Computed values

With r2SCAN+rVV10, we obtain for In4AgSbSe8 (space group R3m) a zz component of the Ag electric-field-gradient tensor in its principal axis system of -1.59 ×10²¹ V/m², a silver electric field gradient (EFG) asymmetry parameter of 0.00, a zz component of the Sb electric-field-gradient tensor in its principal axis system of -4.51 ×10²¹ V/m², an antimony electric field gradient (EFG) asymmetry parameter of 0.00, a Sb quadrupolar coupling constant C_Q (absolute value) of 59.2 MHz and a position of the highest-frequency peak in the antimony NQR spectrum of 17.8 MHz.

Calculations on CmIr2 (space group Fd-3m) with r2SCAN yield an electric field gradient V_zz at Cm of 0.00 ×10²¹ V/m².

With r2SCAN, we obtain for Ga2InMg9 (space group P4/mmm) a zz component of the In electric-field-gradient tensor in its principal axis system of -0.19 ×10²¹ V/m², an indium electric field gradient (EFG) asymmetry parameter of 0.00, an In quadrupolar coupling constant C_Q (absolute value) of 3.50 MHz, a position of the highest-frequency peak in the indium NQR spectrum of 0.583 MHz and a zz component of the Ga electric-field-gradient tensor in its principal axis system of -0.02 ×10²¹ V/m².

With r2SCAN, we obtain for Pt3MgSr2Si4 (space group P-4m2) a zz component of the Sr electric-field-gradient tensor in its principal axis system of 2.74 ×10²¹ V/m², a strontium electric field gradient (EFG) asymmetry parameter of 0.53, a Sr quadrupolar coupling constant C_Q (absolute value) of 20.2 MHz, a position of the highest-frequency peak in the strontium NQR spectrum of 3.29 MHz, a zz component of the Mg electric-field-gradient tensor in its principal axis system of -0.27 ×10²¹ V/m² and a magnesium electric field gradient (EFG) asymmetry parameter of 0.00.

Calculations on MnAgRbBr6 (space group P312) with r2SCAN+U+rVV10 yield a zz component of the Mn electric-field-gradient tensor in its principal axis system of -0.006 ×10²¹ V/m², a manganese electric field gradient (EFG) asymmetry parameter of 0.00, a Mn quadrupolar coupling constant C_Q (absolute value) of 0.050 MHz, a position of the highest-frequency peak in the manganese NQR spectrum of 0.015 MHz, a zz component of the Br electric-field-gradient tensor in its principal axis system of 29.1 ×10²¹ V/m² and a bromine electric field gradient (EFG) asymmetry parameter of 0.72.

With r2SCAN, we obtain for LaNbP2O12S (space group Cc) a zz component of the La electric-field-gradient tensor in its principal axis system of 20.1 ×10²¹ V/m², a lanthanum electric field gradient (EFG) asymmetry parameter of 0.47, a La quadrupolar coupling constant C_Q (absolute value) of 100 MHz, a position of the highest-frequency peak in the lanthanum NQR spectrum of 21.0 MHz, a zz component of the Nb electric-field-gradient tensor in its principal axis system of -8.48 ×10²¹ V/m² and a niobium electric field gradient (EFG) asymmetry parameter of 0.44.

Calculations on Ba2ZnGe (space group P21/m) with r2SCAN yield a zz component of the Zn electric-field-gradient tensor in its principal axis system of 11.6 ×10²¹ V/m², a zinc electric field gradient (EFG) asymmetry parameter of 0.12, a Zn quadrupolar coupling constant C_Q (absolute value) of 34.1 MHz, a position of the highest-frequency peak in the zinc NQR spectrum of 10.2 MHz, a zz component of the Ge electric-field-gradient tensor in its principal axis system of -4.04 ×10²¹ V/m² and a germanium electric field gradient (EFG) asymmetry parameter of 0.03.

Calculations on SrCa2YSe4 (space group P2/m) with r2SCAN+rVV10 yield a zz component of the Sr electric-field-gradient tensor in its principal axis system of -0.75 ×10²¹ V/m², a strontium electric field gradient (EFG) asymmetry parameter of 0.15, a Sr quadrupolar coupling constant C_Q (absolute value) of 5.56 MHz, a position of the highest-frequency peak in the strontium NQR spectrum of 0.926 MHz, a zz component of the Y electric-field-gradient tensor in its principal axis system of -0.51 ×10²¹ V/m² and an yttrium electric field gradient (EFG) asymmetry parameter of 0.01.